Simulation summary

Q: What does detailed balance with unit sticking on RPBE//rev-vdW-DF2 give for CH3C(O)CHCCH2 adsorbed on the Al/Ru termination of RuAl(110) (remark: the same calculation in rev-vdW-DF2 missed its lab check on binding energies)?
A: The base-10 logarithm of the desorption rate constant in s⁻¹ at 200 °C is 1.6, the base-10 logarithm of the desorption rate constant in s⁻¹ at 300 °C is 4.7 and the base-10 logarithm of the desorption rate constant in s⁻¹ at 400 °C is 6.9.

Q: What does detailed balance with unit sticking on RPBE//rev-vdW-DF2 give for Ni(dmap)2 adsorbed on Al-terminated Ni2Al3(10-11) (dmap: 1-dimethylamino-2-propoxide) (remark: the same calculation in rev-vdW-DF2 missed its lab check on binding energies)?
A: The base-10 logarithm of the desorption rate constant in s⁻¹ at 200 °C is -17.0, the base-10 logarithm of the desorption rate constant in s⁻¹ at 300 °C is -10.8 and the base-10 logarithm of the desorption rate constant in s⁻¹ at 400 °C is -6.4.

Q: What does detailed balance with unit sticking on optB88-vdW//rev-vdW-DF2 give for Al(C2H5)2Cl adsorbed on Al-terminated NiAl(100) (remark: the same calculation in rev-vdW-DF2 missed its lab check on binding energies; some starts fell apart, so it may be short-lived)?
A: The base-10 logarithm of the desorption rate constant in s⁻¹ at 200 °C is -4.5, the base-10 logarithm of the desorption rate constant in s⁻¹ at 300 °C is -0.7 and the base-10 logarithm of the desorption rate constant in s⁻¹ at 400 °C is 2.0.

Task: estimate the detailed balance with unit sticking on rev-vdW-DF2 result for adsorbed SiH2Br2 on Sc–Si-terminated ScSi(010) (lattice constants ordered c < a < b) (remark: this method missed its lab check on binding energies; an adsorbate has partly split; some starts fell apart, so it may be short-lived).
Answer: base-10 logarithm of the desorption rate constant in s⁻¹ at 200 °C -17.2, base-10 logarithm of the desorption rate constant in s⁻¹ at 300 °C -11.5 and base-10 logarithm of the desorption rate constant in s⁻¹ at 400 °C -7.4

Q: What does detailed balance with unit sticking on RPBE//rev-vdW-DF2 give for Al(N(CH3)2)2Cl adsorbed on Al/Cu-terminated θ-CuAl2(101) (remark: the same calculation in rev-vdW-DF2 missed its lab check on binding energies)?
A: The base-10 logarithm of the desorption rate constant in s⁻¹ at 200 °C is 10.9, the base-10 logarithm of the desorption rate constant in s⁻¹ at 300 °C is 12.4 and the base-10 logarithm of the desorption rate constant in s⁻¹ at 400 °C is 13.4.

Task: estimate the detailed balance with unit sticking on rev-vdW-DF2 result for atomic Cl adsorbed on Al-terminated D023-ZrAl3(110) (remark: this method missed its lab check on binding energies).
Answer: base-10 logarithm of the desorption rate constant in s⁻¹ at 200 °C -29.1, base-10 logarithm of the desorption rate constant in s⁻¹ at 300 °C -21.5 and base-10 logarithm of the desorption rate constant in s⁻¹ at 400 °C -16.2

Q: What does detailed balance with unit sticking on optB88-vdW//rev-vdW-DF2 give for CH2NH adsorbate on Al/Cu-terminated η2-CuAl(001) slab (axes b < c < a) (remark: the same calculation in rev-vdW-DF2 missed its lab check on binding energies)?
A: The base-10 logarithm of the desorption rate constant in s⁻¹ at 200 °C is -5.9, the base-10 logarithm of the desorption rate constant in s⁻¹ at 300 °C is -1.8 and the base-10 logarithm of the desorption rate constant in s⁻¹ at 400 °C is 1.1.

Task: estimate the detailed balance with unit sticking on rev-vdW-DF2 result for adsorbed cyclo-C(CH3)CH2CH2CH2CH on the (100) surface of iridium (remark: this method missed its lab check on binding energies).
Answer: base-10 logarithm of the desorption rate constant in s⁻¹ at 200 °C -1.0, base-10 logarithm of the desorption rate constant in s⁻¹ at 300 °C 2.4 and base-10 logarithm of the desorption rate constant in s⁻¹ at 400 °C 4.7

Task: estimate the detailed balance with unit sticking on r2SCAN+rVV10//rev-vdW-DF2 result for O3* on Rh(100) (remark: the same calculation in rev-vdW-DF2 missed its lab check on binding energies; a stray imaginary mode, so a lower structure may lie near; some starts fell apart, so it may be short-lived).
Answer: base-10 logarithm of the desorption rate constant in s⁻¹ at 200 °C -21.7, base-10 logarithm of the desorption rate constant in s⁻¹ at 300 °C -15.1 and base-10 logarithm of the desorption rate constant in s⁻¹ at 400 °C -10.5

Task: estimate the detailed balance with unit sticking on optB88-vdW//rev-vdW-DF2 result for NiCl2 adsorbed on Ni/Si-terminated NiSi(010) (axes b < a < c) (remark: the same calculation in rev-vdW-DF2 missed its lab check on binding energies; some starts fell apart, so it may be short-lived).
Answer: base-10 logarithm of the desorption rate constant in s⁻¹ at 200 °C -21.6, base-10 logarithm of the desorption rate constant in s⁻¹ at 300 °C -14.9 and base-10 logarithm of the desorption rate constant in s⁻¹ at 400 °C -10.2

Task: estimate the detailed balance with unit sticking on optB88-vdW//rev-vdW-DF2 result for adsorbed cyclic C(CH2)CHCHCHCH on the HfN(100) surface exposing both Hf and N (remark: the same calculation in rev-vdW-DF2 missed its lab check on binding energies).
Answer: base-10 logarithm of the desorption rate constant in s⁻¹ at 200 °C -18.8, base-10 logarithm of the desorption rate constant in s⁻¹ at 300 °C -12.5 and base-10 logarithm of the desorption rate constant in s⁻¹ at 400 °C -8.1